First-principles data

| formula | system | functional | remark | mean ICOHP of the intact back bonds to Ge, Si before the modification (surface Ge bonded to 1 H of the added atoms) [eV] | mean ICOHP of the intact back bonds to Ge, Si after the modification (surface Ge bonded to 1 H of the added atoms) [eV] |
|---|---|---|---|---|---|
| H/Si₀.₅Ge₀.₅(100)-p(2×2) (buckled dimers) at 8.2 H nm⁻², from the clean surface | 1.23 nm² supercell | r2SCAN+rVV10 | a rebuilt layer, which a real surface needn't reach; from a provisional projection; one random arrangement of the alloy | -4.74 | -5.16 |